Calculated properties

| Formula | Space group | Functional | Orientationally averaged effective hole mass (harmonic average) [m0] |
|---|---|---|---|
| In<sub>2</sub>Ga<sub>4</sub>P<sub>5</sub>As | Cm, no. 8 | revPBE | 0.225 |